Simulation summary

crystal, space group, system, method, remark, log10 of the vacancy concentration per host atom required to trap 50% of the Ar at 100 °C, log10 of the vacancy concentration per host atom required to trap 50% of the Ar at 400 °C, log10 of the vacancy concentration per host atom required to trap 50% of the Ar at 800 °C
HfN, Fm-3m, Ar trapped at a vacancy of N, r2SCAN, "not checked against measurements; the small cell strains the interstitial, raising its energy", -50.9, -28.2, -17.6